Simulation summary

According to r2SCAN, Mn (R-3m) (at a pressure of 5 GPa) has a lowest optical phonon at the zone centre (negative if imaginary) of 119.3 cm⁻¹.
According to r2SCAN, Mg2BeN2 (I4/mmm) has a lowest optical phonon at the zone centre (negative if imaginary) of 254.7 cm⁻¹, a mean lattice thermal conductivity at 300 K of 22.54 W/(m K), a lattice thermal conductivity across the c axis at 300 K of 23.92 W/(m K), a lattice thermal conductivity along the c axis at 300 K of 19.77 W/(m K) and a mean lattice thermal conductivity at 300 K with a single isotope of each element of 23.91 W/(m K).